Simulation summary

DFT-HSE06 predicts that CaCuP [P6_3/mmc, #194] has a lowest ω_opt(Γ) (< 0 if imaginary) of 102.1 cm⁻¹.
HSE06+D3(BJ) gives CTe2 [Ibam] a lowest ω_opt(Γ) (< 0 if imaginary) of 47.84 cm⁻¹.
r2SCAN+D3(BJ) predicts that ordered SiSbTe0.5Se2.5 [P1, #1] (under 3 GPa pressure) has a lowest ω_opt(Γ) (< 0 if imaginary) of 43.53 cm⁻¹.
SevenNet-0 (machine-learned potential) gives GeSi3C3Sn [Cm, #8] a lowest ω_opt(Γ) (< 0 if imaginary) of 130.2 cm⁻¹.
DFT-PBEsol predicts that LaYO2 [R-3m, #166] has a lowest ω_opt(Γ) (< 0 if imaginary) of 93.87 cm⁻¹.
DFT-HSE06 predicts that TaAu2 [I4/mmm] has a lowest ω_opt(Γ) (< 0 if imaginary) of 119.0 cm⁻¹.
DFT-r2SCAN gives Ta2CN [P3m1, #156] (under biaxial strain of -2% in the (0001) plane) a lowest ω_opt(Γ) (< 0 if imaginary) of 80.88 cm⁻¹.
DFT-PBEsol predicts that RuCu3 [Cmmm, #65] has a lowest ω_opt(Γ) (< 0 if imaginary) of 84.68 cm⁻¹, a λ_e-ph of 0.200 and a mean free path l_e of conduction electrons at 300 K of 19.39 nm.
DFT-r2SCAN predicts that ordered In0.8Al0.2As0.6Sb0.4 [R3m, #160] (under biaxial strain of +1.5% in the (0001) plane) has a lowest ω_opt(Γ) (< 0 if imaginary) of 29.33 cm⁻¹.
EAM (force field) predicts that FeAu5 [Cmmm, #65] has a lowest ω_opt(Γ) (< 0 if imaginary) of 72.33 cm⁻¹.
MACE-MPA-0 (machine-learned potential) gives rock-salt CdS [Fm-3m] (+1% biaxial strain in the (110) plane) a lowest ω_opt(Γ) (< 0 if imaginary) of 99.42 cm⁻¹.
Stillinger-Weber (force field) gives ordered Hg0.75Zn0.25Te [Pm, #6] (-1.2% strain applied along the [100] axis) a lowest ω_opt(Γ) (< 0 if imaginary) of 39.08 cm⁻¹.